Simulation summary

Formula, Space group, Case, expt., Functional, Remark, Result
AsS, "Cmc2_1, orthorhombic", pressure: 4.5 GPa, -, DFT-LDA, doubtful: it includes the strain energy of another functional's geometry, enthalpy difference with respect to the C2/c structure 93.48 meV per atom
AlBiTe, "Pnma, orthorhombic", -, -, PET-OMat-S (machine-learned potential), -, V/N 33.8 Å^3/atom
ErZrBi, "P4/nmm, tetragonal", pressure: 6 GPa, -, MGGAC, -, spin polarization ratio near the Fermi energy -67.61 %; maximum spin magnetic moment on a single atom 2.634 μ_B
Nb4Mo2Si3Ge, Immm, -, -, PET-OMat-S (machine-learned potential), -, enthalpy of formation -0.48 eV atom⁻¹
CaCo5, "P6/mmm, hexagonal", -, -, DFT-LDA, doubtful: it includes the strain energy of another functional's geometry, enthalpy of formation 0.16 eV atom⁻¹
HfTe, P4/nmm, "+3.6% biaxial strain in the (001) plane, other dimensions held", -, HISS, -, DOS near EF (about ±0.2 eV) 0.544 states/eV per atom
InGaAl6P8, "Cm, monoclinic", -, -, GGA-PBEsol, doubtful, electron effective mass m* 0.39 m₀
TaMo2S2Se4, P3m1, -, -, r2SCAN+D3(BJ), -, enthalpy of formation -0.91 eV atom⁻¹
MgB4, "Pnma, orthorhombic", "(001) biaxial strain, ε = +2.4%", -, GGA-PBEsol, -, theoretical smallest direct gap 0.535 eV
Au4Cu3In, "I4/mmm, tetragonal", -, -, PET-OMAD-S (machine-learned potential), -, Voigt–Reuss–Hill shear modulus 21.71 GPa; aggregate Young's modulus Y (VRH) 61.91 GPa; elastic constant C11 174.4 GPa; elastic constant C12 108.4 GPa; elastic constant C13 134.6 GPa; elastic constant C33 149.8 GPa
Zr2Pd2InP, I-42d, -, -, r²SCAN, -, lattice constant a 6.171 Å; unit-cell edge length c 12.51 Å; density ρ 7.545 g cm⁻³; average nearest-neighbour interatomic distance 2.646 Å; distance from palladium to the closest atom in its first coordination shell 2.613 Å; maximum distance from Pd to its first-shell neighbors 2.760 Å
anatase-type SnO2, I41/amd, -, "SnO2 (rutile, P42/mnm): electron mass 0.24 m_e", r2SCAN+SOC, -, electron effective mass m* 0.24 m₀